Computed values

| Formula | Space group | Case | Theory | HSE06 independent-particle refractive index in the long-wavelength limit | Zero-frequency IPA birefringence from the HSE06 band structure |
|---|---|---|---|---|---|
| RbAlF4 | P4/mbm | wavelength: 589 | HSE06 with independent particles, at long wavelengths | 1.41 | 0.007 |